DFT results

We ran LDA on NiAu$_2$Fe (P4/mmm) (remark: not the ground state) and found that its average DOS within approximately ±0.2 eV of the Fermi level is 1.488 states/eV per atom, its spin polarization P close to the Fermi level is -76.48 % and its largest on-site spin moment is 2.820 μB.
We ran PBE on a freestanding sheet of HfS$_2$ (remark: without LO-TO splitting) and found that its top zone-centre optical mode is 315 cm⁻¹.
We ran LDA on Zn$_4$Hg$_2$Se$_3$Te$_3$ (P3m1) (remark: without LO-TO splitting) and found that its top zone-centre optical mode is 258 cm⁻¹.
We ran PBE on vacancy-ordered double perovskite Rb2HfCl6 (Fm-3m) and found that its crystal density is 3.306 g/cm^3, its mean NN distance is 2.732 Å, its lattice parameter a is 10.41 Å and its ⟨d$_{NN}$⟩ (Rb site, 12-fold coordination) is 3.685 Å.